DFT results

| Formula | System | Functional | Remark | d_min(Ti–Si) [Å] | Distance from Ti to its farthest bonded Si neighbor [Å] | d(Ti–F_ads) [Å] |
|---|---|---|---|---|---|---|
| clean C54-TiSi2(001) | surface Ti atom (bonded to 8 Si, and to F of the adsorbate; 0.1 Å above the adsorbate-free surface's top heavy atom; one of 2 alike) beside intact adsorbed BF3, surface coverage 0.64 nm⁻² | r2SCAN+rVV10 | the thin slab distorts; the surface is metastable, as it has a lower form | 2.59 | 2.85 | 2.20 |